(101) face of α-cristobalite SiO2 bearing 2.4 –OSi(CH3)3 and 2.4 –OH groups per square nanometer, band of the O-H stretch of OH bonded to Si (one mode per cell) at the reacting site before the step O-H* + SiMe3(NMe2) → O-SiMe3* + HNMe2, 1.6 nm² per periodic cell by DFT-PBEsol (remark: not checked against measurements; one of several forms of this termination) → infrared intensity I_⊥ (per cell, field perpendicular to the surface plane) 4.0 km/mol